1. WPd7 (No. 139): r2SCAN meta-GGA E_f -0.06 eV per atom
2. Rb3Co2F9 (No. 5): r²SCAN+U ⟨V_Bader⟩(Rb) 23.6 Å3, ⟨V_Bader⟩(Co) 7.4 Å3, ⟨V_Bader⟩(F) 14.7 Å3
3. titanium trifluoride (No. 15): r²SCAN+U energy above the convex hull 0.0 meV/atom, ρ 3.15 g cm⁻³ [expt.: TiF3 (R-3c): density 2.98 g/cm³]
4. strontium diazenide (No. 139): r2SCAN meta-GGA average Sr Bader charge 1.54 e, average N Bader charge -0.77 e